Crystal  Symmetry  Method  Bulk modulus [GPa]
orthorhombic Al4Co2Ir  Cmmm  PBEsol  173